## Zn_Hf near the a-HfO$_2$/a-InGaZn$_4$O$_7$ interface, distance to interface 1 = 1.0 Å, in a-HfO$_2$, O coordination number 5
TASK results
remark: one site in one model; a metastable level in HSE06; the glass itself may hold the carrier; involves a charge at which the stack's own anions bond to each other; the same calculation in HSE06 missed its lab check
transition level above valence band of amorphous InGaZn4O7 (+2/+1): 0.31 eV
transition level above valence band of amorphous InGaZn4O7 (+1/0): 0.13 eV
transition level above valence band of amorphous InGaZn4O7 (0/-1): 0.66 eV